First-principles data

DFT-PBEsol predicts that Mo 2-mer on Si(111) with a complete CH$_3$ termination of one CH$_3$ on every top Si atom (without surface reaction) (remark: the same calculation in r2SCAN+rVV10 missed its lab check; rests on an intact structure that is metastable against reacting with the surface) has an energy of the heaped or upright form less the flat-lying form of 0.06 eV.

RPBE predicts that a 5-atom Cu cluster on TiN(111), with a full layer of O in the places of the next N, and H on one O in three (without surface reaction) (remark: the same calculation in r2SCAN+rVV10 missed its lab check; an idealized termination; the flat form isn't level) has an energy of the heaped or upright form less the flat-lying form of -0.65 eV.

DFT-PBEsol gives Al_4 cluster on α-cristobalite SiO$_2$(101) with 4.9 single silanols per nm² (without surface reaction) (remark: the same calculation in r2SCAN+rVV10 missed its lab check; may include a change of the surface itself; rests on an intact structure that is metastable against reacting with the surface; the flat form isn't level) an energy of the heaped or upright form less the flat-lying form of -0.10 eV.